Calculations on NbS2BrCl (P-1) with r2SCAN+rVV10 shifted to the HSE06 gap yield an index of refraction at 589 nm for light polarized perpendicular to the ab-plane of 2.45, a refractive index at 589 nm for light polarized at 9° to b of 2.58 and a refractive index at 589 nm for light polarized at 38° to a of 2.76. Calculations on BiClF₂ (Cmcm) with r2SCAN+rVV10 shifted to the HSE06 gap yield a refractive index for 589 nm light polarised parallel to the a-axis of 2.11, a refractive index for 589 nm light polarised parallel to the b-axis of 2.36 and a nc(589 nm) of 1.92. Calculations on Mo3Te4Se2 (P3m1) with r2SCAN+rVV10 shifted to the HSE06 gap yield an ordinary refractive index at 589 nm of 4.97 and a nc(589 nm) of 3.86. With r2SCAN shifted to the HSE06 gap, we obtain for ordered Cs₀.₅Rb₁.₅MgPb (Pm) a refractive index at 589 nm for light polarized at 52° to a of 2.46, a refractive index for 589 nm light polarised parallel to the b-axis of 3.12 and a refractive index at 37° from [001] at a wavelength of 589 nm of 2.12. With r2SCAN shifted to the HSE06 gap, we obtain for F₆Na₂Tc (P-3m1) an ordinary refractive index at 589 nm of 1.56 and a nc(589 nm) of 1.52. With r2SCAN+U+rVV10 shifted to the HSE06 gap, we obtain for Br₆MoRbTl (P-31c) an ordinary refractive index at 589 nm of 2.15 and a nc(589 nm) of 2.22. Calculations on ordered Mg₀.₅Hg₀.₅Se (R3m) with r2SCAN+rVV10 shifted to the HSE06 gap yield an ordinary refractive index at 589 nm of 2.74 and a nc(589 nm) of 2.73. Calculations on FeO₆RbTe (P312) with r2SCAN+U shifted to the HSE06 gap yield an ordinary refractive index at 589 nm of 2.51 and a nc(589 nm) of 2.10. With r2SCAN+rVV10 shifted to the HSE06 gap, we obtain for Ag₂Cs₂S₄U (C2/m) a refractive index n for 589 nm light polarised almost normal to the a–b plane of 2.24, a refractive index at 589 nm for light polarized at 8° to a of 2.45 and a refractive index for 589 nm light polarised parallel to the b-axis of 2.47. With r2SCAN+U shifted to the HSE06 gap, we obtain for LaMn4O(BO3)3 (Cm) a refractive index at 8° from [001] at a wavelength of 589 nm of 1.84, a refractive index for 589 nm light polarised parallel to the b-axis of 1.85 and a n (λ = 589 nm, E nearly ⊥ bc) of 1.88. With r2SCAN+rVV10 shifted to the HSE06 gap, we obtain for C7H5BrN2S (P-1) a refractive index at 24° from [001] at a wavelength of 589 nm of 1.66, a n (λ = 589 nm, E nearly ⊥ bc) of 1.87 and a refractive index at 589 nm for light polarized at 19° to b of 2.02. With r2SCAN shifted to the HSE06 gap, we obtain for CeNa₃S₆Sm₂ (C2/m) an index of refraction at 589 nm for light polarized perpendicular to the ab-plane of 2.05, a refractive index for 589 nm light polarised parallel to the a-axis of 2.17 and a refractive index for 589 nm light polarised parallel to the b-axis of 2.17.